At the r²SCAN+rVV10 level, amorphous (Al0.8Sc0.12La0.08)2O3 (remark: a learned potential made the glass) shows a high-frequency dielectric constant of 3.04 and a static dielectric constant κ of 10.5.
At the r²SCAN+rVV10 level, amorphous Si45Al41Zr14 oxide (remark: a learned potential made the glass) shows a high-frequency dielectric constant of 2.71 and a static dielectric constant κ of 7.45.